Calculated properties

| Crystal | Symmetry | Theory | Remark | Result |
|---|---|---|---|---|
| AlBaOSr2 | P4/mmm, tetragonal | PBEsol | without LO-TO splitting | top zone-centre optical mode 217 1/cm |
| AgAl2NaS2Te2 | C2, monoclinic | TASK | - | me* 0.29 m_e |